Computed values

Y-substituted wurtzite Zn$_{0.67}$Mg$_{0.33}$O (cation-site fraction 12.5%) with compensating cation vacancies (cation-site fraction 6.25%), cell and ions relaxed to zero stress, one Zn$_{23}$Mg$_{16}$Y$_{6}$O$_{48}$ SQS cell, single ferroelectric domain by r2SCAN+rVV10 → clamped-ion piezoelectric constant e33 -0.33 C/m², internal-strain part of the piezoelectric constant e33 1.91 C/m², clamped-ion elastic constant C33 255 GPa